Calculated properties

single Sb adatom at a triangular-microfacet step edge (B step) on the (111) face of Pd
functional: transition-state theory on RPBE with PBEsol's prefactor
remark: the same calculation in r2SCAN+rVV10 missed its lab check on barriers; the slab's magnetism may be an artefact; the prefactor is assumed, and may be tenfold off; only a scale, as the barrier is under 3 kT
per-path rate constant for interlayer exchange down the step at 25 °C: 4.1e+11 s⁻¹
per-path rate constant for interlayer exchange down the step at 100 °C: 5.8e+11 s⁻¹
per-path rate constant for interlayer exchange down the step at 250 °C: 8.5e+11 s⁻¹
per-path rate constant for interlayer exchange down the step at 400 °C: 1.1e+12 s⁻¹

diamond cubic Si [Fd-3m], Ga on Si's site next to interstitial Cr, charge 0, spin 5/2, about C3v symmetry, nucleus: Si with 4 Si at 2.32 to 2.42 Å and 1 Cr at 2.50 Å, 2.5 Å from the atom with the most spin, mean of 3 alike
functional: HSE06
remark: the isotropic part lacks core polarization
²⁹Si HFC A_xx (principal value of smallest magnitude): 8.15 MHz
²⁹Si A-tensor principal component of second-largest magnitude: 8.68 MHz
²⁹Si HF tensor principal value A_ii (largest in magnitude): 10.3 MHz

ordered Mg0.125Zn0.875Se [F-43m], Pd_i, ordered alloy
functional: DD-RSH-CAM
remark: a lower state may be missing; this method missed its lab check on levels
zero-phonon line for electron capture in charge state +1: 1.85 eV
relaxation energy E_rel (electron capture, initial charge +1): 0.46 eV
peak emission energy E_em for electron capture at charge +1 (if radiative): 1.38 eV
photoluminescence linewidth at 300 K for recombination of a conduction-band electron with the defect in charge state +1: 0.37 eV

Ta2C [P-3m1], vacancy-mediated migration of Bi, substitutional on the Ta site, paired with V_Ta
functional: r2SCAN
local magnetic moment on Bi in the transition state: 0 μ_B
saddle-point relaxation volume: 8.6 Å3
shortest Bi-C interatomic distance at the saddle point: 2.69 Å
shortest Bi-Ta interatomic distance at the saddle point: 2.75 Å

amorphous InGaZnO4 with 6.9 OH per nm², band of the rock of CH3 bonded to C (mixed with the C-C stretch of CH3 bonded to C; the highest in wavenumber of 3 such; one mode per cell) at the reacting site before the step O-SiH2(NHtBu)* + H2O → O-SiH2(OH)* + tBuNH2 (earlier: SiH2(NHtBu)2 binds at O-H and loses NHtBu as tBuNH2), 1.2 nm² cell
functional: r2SCAN+rVV10
remark: such values missed their lab check in r2SCAN+rVV10; one small patch, and a learned potential made the glass
harmonic frequency: 1219 cm^-1

In-Ga-Zn oxide (amorphous, 2:1:1 metal atomic ratio), O atom (neighbours Ga at 1.85 Å (which has 4 O), Zn at 1.91 Å (4 O), In at 2.23 Å (5 O), In at 2.24 Å (6 O); 3.13 Å from the defect) at an O vacancy (charge +2; the missing O was bonded to 1 In and 2 Ga; nearest metals Ga at 1.7 Å, Ga at 2.2 Å, In at 2.3 Å, Zn at 3.1 Å and In at 3.3 Å)
functional: HSE06 on r2SCAN geometries
remark: such values missed their lab check; a learned potential made the glass; includes a lasting rearrangement of the glass; the sign means little, as η is near 1
nuclear quadrupole coupling constant C_Q of ¹⁷O: 0.93 MHz
EFG asymmetry parameter η: 0.96

α-quartz SiO2 [P3_221], Hf_Si–Hf_Si complex, charge +1, spin 1/2, about C1 symmetry, nucleus: O with 1 Si at 1.62 Å and 1 Hf at 1.93 Å, 2.47 Å from the atom with the most spin
functional: r2SCAN on HSE06 geometries
¹⁷O quadrupole coupling constant: -2.35 MHz
Voronoi atomic spin population ρ: 0.094 electrons

O interstitial near the amorphous HfO2/amorphous In2O3 interface, in a-In2O3, 1.0 Å from interface 1, bonded to 1 Hf + 2 In for q = +2 and 2 Hf + 2 In for q = -2
functional: HISS
remark: one site in one model; a metastable level in HSE06; the glass itself may hold the carrier; the defect moves or rebonds away from this site; not converged with the cell's size; the same calculation in HSE06 missed its lab check
thermodynamic transition level ε(+2/+1) relative to the valence band maximum of amorphous In2O3: 2.24 eV

Mo2C [Pbcn], interstitial N, most stable site, N takes a site of C and pushes that atom out, N next to 6 Mo and 1 C, host C displaced off the lattice sites
functional: r2SCAN
remark: rough, from a coarse k-mesh
relaxation volume: 4.8 Å3

amorphous In-Zn oxide (In:Zn = 1:5), O atom (bonded to 4 Zn; 3.05 Å from the defect) at an O vacancy holding one H (charge +1; as H on metal; the missing O was bonded to 4 Zn; nearest metals Zn at 1.9 Å, Zn at 1.9 Å, Zn at 2.1 Å, Zn at 2.6 Å and Zn at 3.2 Å)
functional: LAK on r2SCAN geometries
remark: such values missed their lab check; a learned potential made the glass
nuclear quadrupole coupling constant C_Q of ¹⁷O: -2.11 MHz

amorphous Ga_1Sn_1O_x
functional: r2SCAN
remark: a learned potential made the glass; not checked against measurements
fraction of O with CN = 2: 7 %
fraction of O with CN = 3: 87 %
fraction of O with CN = 4: 6 %

Ga dangling bond with three As back-bonds plus an added H atom near the interface between Al2O3 and In0.5Ga0.5As(110), d = 1.1 Å into In0.5Ga0.5As, measured from interface 1 (Al2O3 on the upper (110) face of In0.5Ga0.5As)
functional: r2SCAN
remark: one site in one model; a lower structure may be missing; not checked against measurements
E_bind(H) referenced to H interstitial 8.0 Å deep in In0.5Ga0.5As, E_F at valence-band maximum of In0.5Ga0.5As, positive for binding: 0.77 eV
binding energy (bound if positive) versus interstitial H at a depth of 8.0 Å in In0.5Ga0.5As, Fermi energy at mid-gap of In0.5Ga0.5As: 0.96 eV
H binding energy, interstitial reference 8.0 Å into the In0.5Ga0.5As (positive = bound), n-type limit with E_F at the In0.5Ga0.5As CBM: 1.16 eV

gas-phase dissociation V(SMe)4 → V(SMe)3 + SMe
functional: B2GP-PLYP-D3(BJ)//ωB97X-D3(BJ)
remark: not checked against measurements
0 K bond dissociation energy: 3.20 eV

hydroxylated monoclinic HfO2(-111), with 2.3 terminal OH and 2.3 bridging OH per nm², band of the bend of OH bonded to two Hf (the 3rd highest in wavenumber of 5 such; 2 modes per cell) at the reacting site before the step O-H* + RuCp2 → O-Ru(C5H5)* + CpH, 1.3 nm² cell
functional: r2SCAN+rVV10
remark: such values missed their lab check in r2SCAN+rVV10
lowest harmonic frequency in the band: 824 cm^-1
highest harmonic frequency in the band: 838 cm^-1

gaseous InCl2(OSiMe3), name: dichloro(trimethylsiloxo)indium
functional: G0W0@ωB97X-D3(BJ)//ωB97X-D3(BJ)
remark: not checked against measurements
ionization energy of occupied level 2, counted from the highest, degenerate levels grouped: 11.9 eV
ionization energy of occupied level 3, counted from the highest, degenerate levels grouped: 12.1 eV
ionization energy of occupied level 4, counted from the highest, degenerate levels grouped: 12.2 eV
ionization energy of occupied level 5, counted from the highest, degenerate levels grouped: 12.5 eV
ionization energy of occupied level 6, counted from the highest, degenerate levels grouped: 13.1 eV
ionization energy of occupied level 7, counted from the highest, degenerate levels grouped: 13.7 eV

Ia-3 phase of In2O3 with germanium incorporated at 1.56% of its indium sites (4.8×10²⁰ dopants per cm³), periodic supercell, dopant charge state q = 0, site next to 6 O, undoped r2SCAN cell parameters, site point group -3, SOC not included
functional: r2SCAN
remark: not checked against measurements; another form is close in energy, and other methods may prefer it
penetration of the Fermi level into the conduction band: 0.847 eV